Calculated properties

With r²SCAN+rVV10, we obtain for monolayer H-MoTe2 on a polar monolayer of CuInP2S6 (√3×√3 on 1×1 cells, rotated by 30°, the polar layer strained to fit) (remark: not checked against measurements) a biaxial strain of the CuInP2S6 layer of 0.63 %, a magnitude of the electrostatic potential step across a lone CuInP2S6 layer on this lattice of 0.488 V and a biaxial strain of the H-MoTe2 layer of 0 %.